First-principles data

HSE predicts that the (100) surface plane of AgSbS (space group Pnma, #62) (film thickness 18.5 Å) has a CBM depth below vacuum of 4.22 eV.
TASK predicts that the (001) surface plane of Na4UO5 (space group I4/m, #87) (film thickness 6.9 Å) has a CBM depth below vacuum of 1.43 eV.
N12 gives the (100) surface plane of Cd3Zn2S3Te2 (space group I-4m2, #119) (film thickness 4.2 Å) a CBM depth below vacuum of 3.29 eV.
rev-vdW-DF2 gives the (010) surface plane of RbHg2InTe4 (space group I222, #23) (film thickness 4.4 Å) a CBM depth below vacuum of 3.35 eV.
WC gives the (100) surface of BeCdSe2 (space group Pmn21) (9.7 Å film) a CBM depth below vacuum of 3.79 eV.
r2SCAN+D3(BJ) predicts that a 2D slab of Bi4Sb2SeTe8 (space group Cm, #8) (1L) (remark: doubtful) has a CBM depth below vacuum of 4.39 eV.
HSE gives a (010) thin film of BeHg4Te5 (≈9-Å-thick layer with the outermost Te substituted by Se, indices in the ordered crystal's lattice basis) a CBM depth below vacuum of 4.29 eV.
DFT-LDA gives a 2D slab of HfTiSnS6 (space group Cm, #8) (1L) a CBM depth below vacuum of 5.92 eV.